r2SCAN meta-GGA predicts that full-Heusler Fe2TiGe [Fm-3m] (remark: doubtful) has an electron effective mass of 1.42 m_0.
SCAN gives KAu2As [I-42d] (remark: doubtful) an electron effective mass of 0.29 m_0.
r2SCAN meta-GGA predicts that AuLiSe [Cmcm] has an electron effective mass of 0.41 m_0.
DFT (PBEsol) gives MgSr2H6 [P-3m1] (remark: doubtful) an electron effective mass of 0.40 m_0.